formula; system; theory; remark; O-N bond length [Å]; highest harmonic wavenumber of the defect's atoms, with the host held [cm-1]; Bader charge of that O [e]; Bader charge of that N [e]
N_O defect in amorphous InGaZnO4 with a low mass density of 4.75 g cm⁻³; charge +1, as N bonded to an O, with O bonded to Zn at 1.98 Å, Zn at 2.01 Å, In at 2.43 Å, and N bonded to Ga at 1.96 Å, In at 2.15 Å, In at 2.15 Å; r²SCAN; a learned potential made the glass; 1.544; 775; -0.92; -0.92